Calculated properties

the Σ3 (111) symmetric tilt grain boundary about the [11̄0] axis in CsCl-type RuAl, with Mo substituting for Ru (1.62 solute atoms per nm²) was studied in DFT-r2SCAN (remark: not checked against measurements), where its E_seg at the most stable site vs. the same site type in bulk RuAl (negative if bound) equals -0.77 eV.